DFT (r2SCAN) predicts that the platinum iridium selenide Pt2IrSe4 (R-3m) has a spin polarization of the current (negative for minority spin) of 0.00 %, a minimum plasma frequency over all directions of 3.23 eV, a max. eigenvalue of the ωp tensor of 5.12 eV, a resistivity–mean free path product of 13.3 10⁻¹⁶ Ω m², a best-axis resistivity scaling figure of merit ρ0 × λ of 10.8 10⁻¹⁶ Ω m² and a highest ρλ among the transport axes of 24.8 10⁻¹⁶ Ω m².